Calculations on the band of the antisymmetric deformation of CH3 bonded to N (the higher in wavenumber of 2 such; 3 modes per cell) at the reacting site after the step O-Hf(C5H5)(NMe2)2* → O-HfH(C5H5)(NMe2)* + MeN=CH2 (earlier: HfCp(NMe2)3 binds at O-H and loses NMe2 as HNMe2) on α-cristobalite SiO2(101) with a single-silanol density of 4.9 nm⁻² (cell covering 1.6 square nanometres) with rev-vdW-DF2 (remark: such values missed their lab check in r2SCAN+rVV10; the product may have lower forms) yield an intensity-weighted band center in the harmonic approximation of 1444 cm-1.